When AgMn3O8 (space group C2/m) is calculated with r2SCAN+U, the volume is 12.5 Å³/atom.